Simulation summary

r²SCAN run on hexagonal boron nitride, under biaxial strain of -0.5% in the (0001) plane finished: calculated band gap E_g = 4.15 eV [measured: unstrained BN (hexagonal, P63/mmc): band gap = 6.4 eV (approximate)]
GLLB-SC run on cuprous iodide (space group P3m1), under biaxial strain of -2% in the (0001) plane finished: calculated band gap E_g = 2.94 eV [measured: unstrained CuI (F-43m): band gap = 2.95 eV (298 K)]